* CH<sub>3</sub>C(O)CHCHCHCH(ads) → CH<sub>3</sub>C(O)CHCHCHC(ads) + H(ads) on the Ru(0001) surface: r²SCAN+rVV10//rev-vdW-DF2 (remark: the same calculation in rev-vdW-DF2 missed its lab check) activation energy (E<sub>a</sub>) relative to the adsorbed reactant state 0.23 eV